First-principles data

| formula | case | functional | remark | result |
|---|---|---|---|---|
| (101) face of alpha-cristobalite SiO2 carrying 4.9 hydroxyls per square nanometre as single silanols | C atom (in CHCoO2; bonded to H, 2 O and Co) of the adsorbed product of the step O-Co(C5H5)* + HCOOH → O-Co(O2CH)* + CpH (earlier: CoCp2 binds at O-H and loses Cp as CpH), adsorbate coverage of 0.61 per nm² | PBEsol ΔSCF on r2SCAN+rVV10 geometries | not checked against measurements; the product may have lower forms; less sure, as electrons probably drifted into a level that the hole pulls down | E_B(C 1s) − E_B(C 1s of gaseous HCOOH, site bonded to H and 2 O) -1.47 eV |
| fluorinated m-HfO2(-111) at a coverage of 18.3 F atoms nm⁻² | C atom (bonded to 3 H and C; C-C 1.53 Å; one of 3 alike) of intact adsorbed Hf(NEtMe)4, adsorbate coverage of 0.76 per nm² | HSE06 ΔSCF on r2SCAN+rVV10 geometries | not checked against measurements; the surface is metastable, as it has a lower form; a bond of the surface opens | C 1s BE shift referenced to C attached to 3 H and one C in TEMAHf vapor 0.87 eV |
| hydroxylated α-Al2O3(0001) surface with 5.1 terminal and 5.1 bridging OH groups per nm² | C atom (in C9H24HfN3; bonded to 3 H and C; one of 3 alike) of the adsorbed product of the step O-H* + Hf(NEtMe)4 → O-Hf(NEtMe)3* + HNEtMe, adsorbate coverage of 0.73 per nm² | PBEsol ΔSCF on r2SCAN+rVV10 geometries | not checked against measurements; the product may have lower forms | C 1s BE shift referenced to C attached to 3 H and one C in TEMAHf vapor -0.46 eV |